Simulation summary

## Et2O adsorbed on α-cristobalite SiO2(101) with 4.9 single silanols per nm², molecularly adsorbed at 0.61 per nm²
r2SCAN+rVV10 results
shortest hydrogen bond (O-H···O, from the surface's H to the acceptor): 1.67 Å
largest change in C-O bond length on adsorption: 0.018 Å

## H2O adsorbed on β-Si3N4(0001) with 6.0 OH and 6.0 NH per nm², coverage 0.67 per nm², intact
r2SCAN+rVV10 results
remark: the surface is metastable, as it has a lower form
shortest hydrogen bond (O-H···O, from the surface's H to the acceptor): 1.76 Å
largest change in O-H bond length on adsorption: 0.020 Å

## tBuNHNH2 adsorbed on hydroxylated α-Al2O3(0001), with 15.3 bridging OH per nm², molecularly adsorbed at 0.73 per nm²
r2SCAN+rVV10 results
shortest hydrogen bond (O-H···N, from the surface's H to the acceptor): 1.85 Å
largest change in N-H bond length on adsorption: 0.013 Å

## SiMe3Cl adsorbed on TiN(111), with a full layer of O in the places of the next N, and H on one O in three, molecularly adsorbed at 1.08 per nm²
r2SCAN+rVV10 results
remark: an idealized termination
shortest hydrogen bond (O-H···Cl, from the surface's H to the acceptor): 2.25 Å
largest change in Si-Cl bond length on adsorption: 0.024 Å